HfO₅SeZr (No. 6), -1.5% axial strain along [010] at fixed cross-section by HSE06+D3 -> average nearest-neighbor distance 1.906 Å, distance from hafnium to the closest atom in its first coordination shell 2.126 Å, distance from hafnium to the furthest atom in its first coordination sphere 2.192 Å
InF3 (Pm-3m) by PBE0 -> calculated bandgap energy 6.84 eV; vs lab value: InF3 (R-3c): band gap 8.2 eV
Bi₂SnZn (No. 123) by r²SCAN -> volume per atom 27.0 Å3/atom
Ag₂CoCu₃Sn₂ (No. 6) by PBEsol -> electronic density of states near the Fermi level (within about 0.2 eV) 0.519 states/eV per atom
CoFe₃NbZr (No. 160) by PBEsol -> magnetic moment 0.00 μB per atom
ordered Mg₀.₆Zn₀.₄S₀.₂Te₀.₈ (No. 160), in the unit cell of Cd₃Zn₂STe₄ by HISS -> calculated direct band gap 1.984 eV
Ag₃CdY₄ (No. 123) by PET-MAD-S 1.6 (machine-learned potential) (remark: without LO-TO splitting) -> ω_max(Γ) 159 cm^-1
BeCu₂S₄Si (No. 121) by LDA -> volume per atom 15.8 Å3/atom
CdTa₂ (No. 69) by PET-MAD-S 1.6 (machine-learned potential) (remark: without LO-TO splitting) -> ω_max(Γ) 163 cm^-1
AlIn₄N₃Sb₂ (No. 8) by PBEsol -> volume per atom 19.8 Å3/atom
Al₂Mo₄Nb₃ (No. 164), -3% uniaxial deformation along [11̄00] by HSE06 -> calculated bandgap energy 0.00 eV
Nb₄Ta₅ (No. 139) by OFR2 -> electronic density of states near the Fermi level (within about 0.2 eV) 1.408 states/eV per atom